DFT results

We ran optB88-vdW//r2SCAN+rVV10 on the reaction [C5H14NSi]* + MoCp2H2 → H* + [C5H14NSi]MoH(C5H5)2* (MoCp2H2 = bis(cyclopentadienyl)dihydridomolybdenum) at a full inhibitor layer of (dimethylamino)trimethylsilane (bound by SiMe3(NMe2) → SiC5H14N* + ½ H2; 2.0 per nm²) on clean W(110) (cell footprint 1.48 nm²) (remark: not checked against measurements; a structure isn't fully relaxed; from a constrained structure, not a true saddle) and found that its transition-state energy (relative to the separated reactants) is 3.60 eV and its activation barrier (from the adsorbed state) is 4.38 eV.
We ran r2SCAN on r2SCAN+rVV10 geometries on the reaction Si-O + NH3 → Si-NH2 + H-O of one molecule with one Si-O bond in amorphous organosilicate dielectric (SiCOH) averaging 0.33 methyl groups per silicon atom (simulated as Si30C10O55H30) (one scissile bond of 1.63 Å selected for a low-lying transition state, with 4 O around the target Si and 2 Si around the leaving O, whose other bond is at 126° to it) (remark: barely checked against measurements; the glass is a bond-switching model; probably about 0.2 eV too low, to judge by coupled cluster on molecules) and found that its transition-state energy (relative to the free gas and the empty glass) is 0.77 eV and its activation barrier (from the molecule's lowest state beside the bond) is 1.02 eV.
We ran optB88-vdW//r2SCAN+rVV10 on the reaction Hf(NMe2)4 → Hf(NMe2)3* + NMe2* (Hf(NMe2)4 = tetrakis(dimethylamido)hafnium) at a full inhibitor layer of butylamine (bound by BuNH2 → C4H10N* + ½ H2; 2.5 per nm²) on clean Ru(0001) (cell footprint 1.57 nm²) (remark: not checked against measurements; from a constrained structure, not a true saddle; the inhibitors move aside, over an unknown barrier) and found that its transition-state energy (relative to the separated reactants) is 1.86 eV, its activation barrier (from the adsorbed state) is 3.08 eV and its shift of the transition-state energy by the inhibitor (inhibited less uninhibited surface, each at its best site) is 4.42 eV.
When the reaction Mo(CO)6 → MoC6O6(NH2)* (in which the surface's Si-N bond parts, with what it took from the surface in brackets) at a full inhibitor layer of trichloro(propyl)silane (bound by Si(nPr)Cl3 + H* → SiC3H7Cl2* + HCl; 2.6 per nm²), less one molecule per cell, on NH2/NH-terminated amorphous Si3N4 (4.3 NH2/nm², 4.3 NH/nm²) (cell footprint 1.16 nm²) is calculated with optB88-vdW//r2SCAN+rVV10 (remark: not checked against measurements; from a constrained structure, not a true saddle; its edge-sharing tetrahedra may be unusually reactive; one patch of a glass that a learned potential made; the slab has a lower form), the transition-state energy (relative to the separated reactants) is 1.45 eV, the activation barrier (from the adsorbed state) is 2.12 eV and the shift of the transition-state energy by the inhibitor (inhibited less uninhibited surface, each at its best site) is 0.55 eV.
When the reaction Si-O + H2O → Si-OH + H-O of one molecule with one Si-O bond in amorphous SiO2 of ordinary density, built by bond switching (lowest found in a search over such bonds) is calculated with r2SCAN+rVV10 (remark: barely checked against measurements; the glass is a bond-switching model; probably about 0.2 eV too low, to judge by coupled cluster on molecules; the attacked bond doesn't fully break), the transition-state energy (relative to the free gas and the empty glass) is 0.28 eV.
When the reaction OH* + phenol → OPh* + H2O on OH-terminated amorphous Al2O3 (7.2 OH nm⁻²) (cell footprint 1.11 nm²) is calculated with rev-vdW-DF2//r2SCAN+rVV10 (remark: r2SCAN+rVV10 missed its lab check on barriers; one patch of a glass that a learned potential made; the slab has a lower form), the transition-state energy (relative to the separated reactants) is -0.36 eV.
We ran rev-vdW-DF2//r2SCAN+rVV10 on the reaction [C4H9S]* + Hf(NEtMe)4 → NEtMe* + [C4H9S]Hf(NEtMe)3* (Hf(NEtMe)4 = tetrakis(ethylmethylamido)hafnium) at a full inhibitor layer of butanethiol (bound by BuSH → C4H9S* + ½ H2; 6.1 per nm²), less one molecule per cell, on clean Cu(111) (cell footprint 1.48 nm²) (remark: not checked against measurements; a higher saddle may lie on the way; a surface atom is drawn up, over an unknown barrier; an inhibitor lifts off the surface, over an unknown barrier; an unconfirmed saddle) and found that its transition-state energy (relative to the separated reactants) is 1.60 eV and its activation barrier (from the adsorbed state) is 2.18 eV.
We ran rev-vdW-DF2//r2SCAN+rVV10 on the reaction [C2H3O2]* + Hf(NMe2)4 → NMe2* + [C2H3O2]Hf(NMe2)3* (Hf(NMe2)4 = tetrakis(dimethylamido)hafnium) at a full inhibitor layer of acetic acid (bound by AcOH → C2H3O2* + ½ H2; 5.6 per nm²), less one molecule per cell, on clean TiN(100) surface (cell footprint 1.78 nm²) (remark: not checked against measurements) and found that its transition-state energy (relative to the separated reactants) is 0.23 eV and its reaction energy (from the separated reactants to the adsorbed products) is -0.04 eV.
When the reaction Y-O + H2O → Y-OH + H-O of one molecule with one Y-O bond in amorphous Y2Si2O7 (at one 2.37 Å bond picked as typical, with the attacked Y bonded to 7 O, and the leaving O to 1 Si and 2 Y at angles of 87° and 129° to the bond) is calculated with rev-vdW-DF2 on r2SCAN+rVV10 geometries (remark: barely checked against measurements; a learned potential made the glass; other bonds change too; probably about 0.2 eV too low, to judge by coupled cluster on molecules; the search is unsure in glasses with a metal; the attacked bond doesn't fully break), the transition-state energy (relative to the free gas and the empty glass) is 1.03 eV.
We ran r2SCAN+rVV10 on the reaction Ta-O + H2O → Ta-OH + H-O of one molecule with one Ta-O bond in Ta2O5 glass (search over bonds of this kind, lowest result) (remark: barely checked against measurements; a learned potential made the glass; probably about 0.2 eV too low, to judge by coupled cluster on molecules; the search is unsure in glasses with a metal; the attacked bond doesn't fully break) and found that its transition-state energy (relative to the free gas and the empty glass) is -0.46 eV.
When the reaction Mo(NMe2)4 → Mo(NMe2)3* + NMe2* (with further changes of bonds; Mo(NMe2)4 = tetrakis(dimethylamido)molybdenum) on OH-terminated wz-CoO(0001), 5.7 bridge-bonded OH per nm², a model for cobalt's native oxide (cell footprint 1.40 nm²) is calculated with HSE06-D3(BJ)//r2SCAN+rVV10 (remark: r2SCAN+rVV10 missed its lab check on barriers), the transition-state energy (relative to the separated reactants) is -0.41 eV.
When the reaction O-H* + HfCl4 → O-HfCl3* + HCl at a full inhibitor layer of aniline (bound by aniline + OH* → C6H6N* + H2O; 4.2 per nm²) on OH-terminated amorphous HfO2 (6.7 OH nm⁻²) (cell footprint 1.19 nm²) is calculated with optB88-vdW//r2SCAN+rVV10 (remark: not checked against measurements; one patch of a glass that a learned potential made), the transition-state energy (relative to the separated reactants) is 0.60 eV, the activation barrier (from the adsorbed state) is 1.24 eV, the shift of the transition-state energy by the inhibitor (inhibited less uninhibited surface, each at its best site) is 2.09 eV, the reaction energy (from the separated reactants to the adsorbed products) is -0.68 eV and the reaction energy (from the separated reactants to the separated products) is -0.37 eV.